DFT results

## cubic LiCl(100)/rhombohedral KTbS2(0001) stack
r²SCAN+rVV10 with HSE06 band edges results
remark: 4f levels left out
valence band offset (film relative to the substrate): -4.81 eV
conduction band offset (film relative to the substrate): -0.0563 eV

## monoclinic Ga2O3(100)/cubic SiGe(110) stack
r²SCAN+rVV10 with HSE06 band edges results
valence band offset (film relative to the substrate): -3.59 eV
conduction band offset (film relative to the substrate): -0.428 eV

## rhombohedral RbPrSe2(10-14)/tetragonal SnF4(001) stack
r²SCAN+rVV10 with HSE06 band edges results
remark: 4f levels left out
valence band offset (film relative to the substrate): 5.42 eV
conduction band offset (film relative to the substrate): 2.39 eV

## tetragonal LiOH(001)/cubic BeS(110) stack, lattice match 2
r²SCAN+rVV10 with HSE06 band edges results
valence band offset (film relative to the substrate): 0.960 eV
conduction band offset (film relative to the substrate): 3.07 eV

## cubic CuCl(110)/tetragonal CuAlS2(101) stack, lattice match 2
r²SCAN+rVV10 with HSE06 band edges results
valence band offset (film relative to the substrate): 0.419 eV
conduction band offset (film relative to the substrate): -0.353 eV

## rhombohedral LaSb5O12(10-14)/monoclinic Cu2GeS3(010) stack
r²SCAN+rVV10 with HSE06 band edges results
valence band offset (film relative to the substrate): -1.52 eV
conduction band offset (film relative to the substrate): 1.95 eV

## cubic KMgF3(100)/hexagonal WS2(0001) stack
r²SCAN+rVV10 with HSE06 band edges results
valence band offset (film relative to the substrate): -3.89 eV
conduction band offset (film relative to the substrate): 4.41 eV

## cubic CsBr(110)/antifluorite Na2Te(110) stack
r²SCAN+rVV10 with HSE06 band edges results
valence band offset (film relative to the substrate): -1.93 eV
conduction band offset (film relative to the substrate): 0.919 eV

## trigonal SiO2(10-10)/orthorhombic NaAlF4(010) stack
r²SCAN+rVV10 with HSE06 band edges results
valence band offset (film relative to the substrate): 1.72 eV
conduction band offset (film relative to the substrate): 0.295 eV

## matlockite-type CaHBr(001)/rhombohedral La4Ti3O12(10-14) stack
r²SCAN+rVV10 with HSE06 band edges results
valence band offset (film relative to the substrate): 0.580 eV
conduction band offset (film relative to the substrate): 1.24 eV

## hexagonal AlN(10-10)/tetragonal BaAu2O4(100) stack
r²SCAN+rVV10 with HSE06 band edges results
valence band offset (film relative to the substrate): -0.248 eV
conduction band offset (film relative to the substrate): 2.39 eV

## Fm-3m SrCl2(110) on P42/mnm SnO2(110)
r²SCAN+rVV10 with HSE06 band edges results
valence band offset (film relative to the substrate): 0.0648 eV
conduction band offset (film relative to the substrate): 3.86 eV

## cubic ZnTe(110)/SiO2(100) (P41212) stack
r²SCAN+rVV10 with HSE06 band edges results
valence band offset (film relative to the substrate): 3.06 eV
conduction band offset (film relative to the substrate): -2.46 eV

## tetragonal BiOBr(001)/hexagonal WS2(0001) stack
r²SCAN+rVV10 with HSE06 band edges results
valence band offset (film relative to the substrate): -2.25 eV
conduction band offset (film relative to the substrate): -0.960 eV

## Fd-3m C(111) on R-3 CrGeTe3(0001)
r²SCAN+rVV10 with HSE06 band edges results
valence band offset (film relative to the substrate): -1.51 eV

## cubic Li2Te(110)/cubic BaS(100) stack
r²SCAN+rVV10 with HSE06 band edges results
valence band offset (film relative to the substrate): 1.16 eV
conduction band offset (film relative to the substrate): 1.02 eV

## cubic BaZrO3(110)/rhombohedral LaSb5O12(10-14) stack
r²SCAN+rVV10 with HSE06 band edges results
valence band offset (film relative to the substrate): 0.626 eV
conduction band offset (film relative to the substrate): 0.601 eV

## cubic AlSb(110)/orthorhombic SrCaSi(100) stack
r²SCAN+rVV10 with HSE06 band edges results
valence band offset (film relative to the substrate): -0.141 eV
conduction band offset (film relative to the substrate): 0.572 eV

## cubic MgAl2O4(110)/tetragonal AlInAs2(112) [zincblende (110)] stack
r²SCAN+rVV10 with HSE06 band edges results
valence band offset (film relative to the substrate): -3.82 eV
conduction band offset (film relative to the substrate): 2.05 eV

## trigonal MgBr2(0001)/trigonal Hf2N2S(01-11) stack
r²SCAN+rVV10 with HSE06 band edges results
valence band offset (film relative to the substrate): -2.69 eV
conduction band offset (film relative to the substrate): 1.02 eV

## tetragonal AgInS2(101)/rhombohedral TlBiS2(0001) stack
r²SCAN+rVV10 with HSE06 band edges results
valence band offset (film relative to the substrate): -1.63 eV
conduction band offset (film relative to the substrate): -0.577 eV

## cubic K2O(110)/orthorhombic RbO(011) stack
r²SCAN+rVV10 with HSE06 band edges results
valence band offset (film relative to the substrate): -0.00870 eV
conduction band offset (film relative to the substrate): -0.292 eV

## hexagonal AlN(11-20)/trigonal GaPO4(10-10) stack
r²SCAN+rVV10 with HSE06 band edges results
valence band offset (film relative to the substrate): 0.636 eV
conduction band offset (film relative to the substrate): -0.433 eV

## cubic RbCl(110)/wurtz-stannite AgCd2GaS4(100) stack
r²SCAN+rVV10 with HSE06 band edges results
valence band offset (film relative to the substrate): -2.54 eV
conduction band offset (film relative to the substrate): 1.53 eV

## NaCl-type KH(100)/cubic RbF(100) stack
r²SCAN+rVV10 with HSE06 band edges results
valence band offset (film relative to the substrate): 3.65 eV
conduction band offset (film relative to the substrate): 0.414 eV

## P63mc ZnO(0001)A on P63/mmc InGaO3(0001)
r²SCAN+rVV10 with HSE06 band edges results
valence band offset (film relative to the substrate): 0.672 eV
conduction band offset (film relative to the substrate): -0.104 eV

## cubic MgSe(100)/tetragonal Bi2O2Se(101) stack
r²SCAN+rVV10 with HSE06 band edges results
valence band offset (film relative to the substrate): 0.208 eV
conduction band offset (film relative to the substrate): 1.80 eV

## C2/m Y2Si2O7(110) on P4mm PbTiO3(100)
r²SCAN+rVV10 with HSE06 band edges results
valence band offset (film relative to the substrate): -1.46 eV
conduction band offset (film relative to the substrate): 2.30 eV

## trigonal SrZn2As2(10-11)/tetragonal CuInS2(101) stack
r²SCAN+rVV10 with HSE06 band edges results
valence band offset (film relative to the substrate): 1.05 eV
conduction band offset (film relative to the substrate): 0.945 eV

## orthorhombic antiperovskite Ca3AsN(110)/orthorhombic Ag2GeS3(010) stack
r²SCAN+rVV10 with HSE06 band edges results
valence band offset (film relative to the substrate): 1.62 eV
conduction band offset (film relative to the substrate): 1.63 eV

## I4/mmm SnF4(001) on F-43m InP(100)
r²SCAN+rVV10 with HSE06 band edges results
valence band offset (film relative to the substrate): -4.26 eV
conduction band offset (film relative to the substrate): -0.0986 eV

## cubic CaF2(110)/orthorhombic YAlO3(100) stack, lattice match 2
r²SCAN+rVV10 with HSE06 band edges results
valence band offset (film relative to the substrate): -1.67 eV
conduction band offset (film relative to the substrate): 0.471 eV